Computed values

| Compound | Symmetry | Case | Functional | Remark | Result |
|---|---|---|---|---|---|
| gaseous carbonyl sulfide (COS) | - | O atom (bonded to C), single molecule in vacuum | PBEsol ΔSCF on r2SCAN+rVV10 geometries | - | O 1s BE (vs. E<sub>vac</sub>, one-point calibration to experiment) 540.42 eV; ΔBE(O 1s) vs. gas-phase H<sub>2</sub>O (reference O bonded to 2 H) 0.52 eV |
| VSi<sub>2</sub> | P6<sub>2</sub>22 | interstitial vanadium, interstitial void site, not a split interstitial, lowest-energy configuration found | PBEsol + dilute-defect thermodynamics | not checked against measurements | effective formation energy at 300 °C in the stoichiometric crystal 5.59 eV; effective formation energy at 300 °C with 0.2 at.% excess Si 7.69 eV; effective formation energy at 300 °C with 0.2 at.% excess V 4.20 eV |
| amorphous In-Zn-O with In:Zn = 1:3 | - | O atom (bonded to 1 In and 3 Zn; 3.29 Å from the defect) at an O vacancy (charge +2; the missing O was bonded to 2 In and 2 Zn; nearest metals In at 2.2 Å, Zn at 2.5 Å, Zn at 2.5 Å, In at 2.7 Å and In at 3.2 Å) | LAK on r2SCAN geometries | such values missed their lab check; a learned potential made the glass; the sign means little, as η is near 1 | oxygen-17 quadrupolar coupling C_Q -4.10 MHz |
| clean Cu(111) surface | - | tetrakis(dimethylamido)hafnium adsorbed on a full inhibitor layer of 1-hexyne (bound by BuCCH → C6H9* + ½ H2; 6.1 per nm²), simulation cell cross-section 1.48 nm² | optB88-vdW//r2SCAN+rVV10 | not checked against measurements | adsorption energy of the intact molecule, negative when bound -0.65 eV |
| m-HfO<sub>2</sub> | - | H interstitial next to Hf-site Ti, charge 0, spin 1/2, about C1 symmetry, nucleus: O with 1 H at 0.99 Å, 1 Ti at 2.15 Å and 2 Hf at 2.18 to 2.25 Å, 2.15 Å from the atom with the most spin | hybrid DFT (HSE06) | - | isotropic part of the ¹⁷O hyperfine tensor 3.25 MHz; anisotropic ¹⁷O hyperfine coupling constant b (A∥ = a + 2b) -0.88 MHz; C<sub>Q</sub>(¹⁷O) -5.98 MHz; EFG asymmetry parameter η 0.31; Voronoi spin population of the atom 0.006 electrons; integrated p spin density inside the atomic PAW sphere -0.003 electrons |
| amorphous In-Ga-O with In:Ga = 1:1 | - | O atom (neighbours Ga at 1.87 Å (which has 3 O), In at 2.26 Å (6 O), In at 2.27 Å (6 O), In at 2.39 Å (6 O); 2.6 Å from the defect) at an O vacancy (charge +1; the missing O was bonded to 1 In and 2 Ga; nearest metals Ga at 1.9 Å, Ga at 2.0 Å, In at 2.5 Å, In at 2.9 Å and Ga at 3.2 Å) | LAK on r2SCAN geometries | not checked against measurements; a learned potential made the glass; it may ionize in a larger cell; this form is never the stable one in HSE06 | ¹⁷O isotropic hfcc -82.0 MHz; smallest-magnitude ¹⁷O A-tensor principal component -71.0 MHz; ¹⁷O hyperfine tensor eigenvalue of second-largest magnitude -72.0 MHz; largest-magnitude principal value of the ¹⁷O hyperfine tensor -103 MHz |
| the gas-phase ion-pair formation e⁻ + GaMe(NMe2) → Ga(NMe2)⁺ + CH3⁻ + e⁻ | - | - | PBE0-D3(BJ)//ωB97X-D3(BJ) | not checked against measurements | E<sub>th</sub> (thermochemical, 0 K) 8.50 eV |
| isolated neutral Sc–Pt diatomic system | - | lowest potential curve found, separated-atom asymptote set to zero | scalar-relativistic LDA | not checked against measurements | interaction energy ΔE<sub>int</sub> at 0.7 Å 678.7 eV; interaction energy ΔE<sub>int</sub> at 0.8 Å 390.8 eV; interaction energy ΔE<sub>int</sub> at 0.9 Å 230.5 eV |
| fluorite CoSi2(110) under a thin melt-quenched Al2O3 layer | - | areal atomic density of layer 50 nm⁻², 2 samples averaged, 120 Å² periodic surface cell | PBEsol + Boltzmann transport | the same calculation in r2SCAN missed its lab check on pure metals; a learned potential made the layer; the bare face reconstructs in this cell | non-specularity 1 − p of electron scattering (0 if specular) 0.802; ⟨Δρ·d⟩ per surface, average over current directions, thick film 13.60 μΩ cm nm; one surface's contribution to (ρ − ρ<sub>0</sub>)d in a thick film with current along [1-10] 14.22 μΩ cm nm; one surface's contribution to (ρ − ρ<sub>0</sub>)d in a thick film with current along [001] 12.99 μΩ cm nm |
| gas-phase dissociative electron attachment e⁻ + TaCl4(dmae) → TaCl3(dmae)⁻ + Cl | - | dmae: 2-dimethylaminoethoxo | B2GP-PLYP-D3(BJ)//ωB97X-D3(BJ) | not checked against measurements | E<sub>th</sub> (thermochemical, 0 K) 3.20 eV |
| wurtzite ZnO | P6<sub>3</sub>mc | Zn-site Li, q = -1, defect density 1×10²⁰ cm⁻³, RTA at 300 K, without phonon-carrier scattering | HSE06 (partly with r2SCAN force constants) + T-matrix and Boltzmann transport | the same calculation in r2SCAN missed its lab check on dopants that give free carriers; the defect's scattering is probably a little low | frequency below which phonons carry 50% of the heat 1.9 THz; phonon MFP Λ at κ<sub>cum</sub>/κ<sub>L</sub> = 50% 190 nm |
| vacuum-separated Hf<sub>0.5</sub>Zr<sub>0.5</sub>O<sub>2</sub> (110) slab containing 7 cation planes and constructed from the tetragonal structure (space group P42/nmc) | - | orientation given in the axes of a 3.6 × 3.6 × 5.2 Å cell, Hf planes alternating with Zr planes, both faces clean | r2SCAN+rVV10 | not checked against measurements; the film left that phase as it relaxed, and what it became depends on the search | average M–O_2c bond length at the lower-vacuum-level surface 2.03 Å; ⟨q<sub>Bader</sub>⟩ of O bound to 2 cations at the lower-E<sub>vac</sub> surface -1.28 e; average M–O_3c bond length at the lower-vacuum-level surface 2.06 Å; ⟨q<sub>Bader</sub>⟩ of O bound to 3 cations at the lower-E<sub>vac</sub> surface -1.28 e; average M–O_4c bond length at the lower-vacuum-level surface 2.24 Å; ⟨q<sub>Bader</sub>⟩ of O bound to 4 cations at the lower-E<sub>vac</sub> surface -1.37 e |
| amorphous InGaZnO_x (In/Ga/Zn molar ratio 1/2/1) | - | O atom (bonded to 2 In, 1 Ga and 1 Zn; 3.25 Å from the defect) at interstitial H (charge -1; as a hydroxyl; nearest metals Ga at 2.5 Å, Ga at 2.6 Å, Ga at 2.6 Å, In at 2.7 Å and Ga at 3.4 Å) | DFT (r2SCAN) | such values missed their lab check; a learned potential made the glass; metals trap two of the electrons, and in HSE06 such forms are almost never as stable as charge +1; includes a lasting rearrangement of the glass | oxygen-17 quadrupolar coupling C_Q -2.02 MHz; EFG asymmetry parameter η 0.60 |
| cyclo[CH(SiCl<sub>3</sub>)CHCHCHCH]* → cyclo[CH(SiCl<sub>2</sub>)CHCHCHCH]* + Cl* on Si-terminated IrSi(011) (b < a < c) | - | - | optB88-vdW//rev-vdW-DF2 | the same calculation in rev-vdW-DF2 missed its lab check; the barrier may be too low, as DFT didn't follow the whole path | forward activation barrier from the adsorbed reactant 1.49 eV; TS energy vs. gas-phase reactant -0.24 eV |
| gaseous Si(CF3)Cl | - | name: chloro(trifluoromethyl)silicon | binary-encounter-Bethe (BEB) theory on Hartree-Fock orbitals with an ωB97M-V threshold | not checked against measurements | total electron impact ionisation cross-section at 10 eV 0.000573 Å²; total electron impact ionisation cross-section at 12 eV 0.316 Å²; total electron impact ionisation cross-section at 15 eV 0.966 Å²; total electron impact ionisation cross-section at 20 eV 2.59 Å²; total electron impact ionisation cross-section at 30 eV 5.64 Å²; total electron impact ionisation cross-section at 50 eV 8.64 Å² |
| Σ19 (116)[1-10] symmetric tilt grain boundary in rock-salt MgO | - | - | hybrid DFT (HSE06) | from thin grains and few k-points, so it can be tenths of an eV off | calculated band-gap energy 4.17 eV; highest occupied level relative to the bulk valence band maximum 0.71 eV; lowest unoccupied level measured from the bulk CBM -1.65 eV |
| F in place of one Ru atom 0.2 Å below the Ru/Si-terminated CsCl-type RuSi(110) surface | - | F relaxes off the site | r2SCAN+rVV10 on rescaled rev-vdW-DF2 geometries | the same calculation in rev-vdW-DF2 missed its lab check on pure metals | formation energy of substitutional F on the Ru site relative to HF(g) − 1/2 H<sub>2</sub>(g) and Ru(s) 0.65 eV; segregation energy ΔE<sub>seg</sub> referenced to a like site 4.2 Å beneath the surface (negative values favour this site) -3.75 eV |
| the aqueous cleavage of the Si-Si bond of SiH2(OH)-SiH2SiH3 (a cluster model of silicon) by OH⁻ | - | 3 further explicit waters, etchant at 1 mol/L, associative path | DLPNO-CCSD(T)/CBS//B3LYP-D4 plus ωB97M-V/SMD solvation | this method missed its lab check; the change with temperature is unreliable | lg(k/s⁻¹) per bond from Eyring theory at 80 °C and c(etchant) = 1 mol/L 4.6 |
| reaction Rh(EtCp)(CO)2(g) + 16 H2O(g) → Rh(s) + 9 CO2(g) + 41/2 H2(g) | - | - | ωB97M(2) with measured sublimation enthalpies | the same calculation in ωB97M-V missed its lab check | change in enthalpy on reaction, ΔH, at 298 K 5.81 eV |
| initially clean α-Al<sub>2</sub>O<sub>3</sub>(0001) surface after adsorption of 0.7 HF molecules per nm² | - | 1.37 nm^2 surface supercell | HSE06//r2SCAN+rVV10 | - | ΔV<sub>vac</sub> relative to the unmodified surface, referenced to the bulk-like potential in the slab interior 0.61 eV |
| gas-phase dissociation AlH2(nPr)⁻ → AlH(nPr)⁻ + H | - | - | ωB97M-V//ωB97X-D3(BJ) | not checked against measurements | ΔE<sub>diss</sub>(0 K) 2.73 eV |
| Zr2Al3 | Fdd2 | - | rev-vdW-DF2 | - | maximum phonon frequency without LO-TO splitting 376 cm^-1; ZPE 0.041 eV/atom; molar vibrational entropy at 298 K (per mole of formula units) 134.9 J/(mol K) |
| amorphous Si3N4 with 4.3 NH2 and 4.3 NH per nm² | - | reaction N-H* + TiBr4 → N-TiBr3* + HBr, 1.16 nm² cell | HSE06-D3(BJ)//r2SCAN+rVV10 | not checked against measurements; its edge-sharing tetrahedra may be unusually reactive; one patch of a glass that a learned potential made; the adsorbed by-product has given its proton to another atom; the slab has a lower form | reaction energy to the adsorbed products, relative to the separated reactants -1.57 eV; byproduct desorption energy, E<sub>des</sub> 0.89 eV |
| clean Ru(0001) surface | - | HfCl4 adsorbed on a full inhibitor layer of butanethiol (bound by BuSH → C4H9S* + ½ H2; 5.7 per nm²), less one molecule per cell,, simulation cell cross-section 1.57 nm² | transition-state theory on r2SCAN+rVV10 | not checked against measurements; with estimated vibrations | common logarithm of k<sub>des</sub> in s⁻¹ for the molecularly adsorbed species leaving intact at 150 °C 12.7 |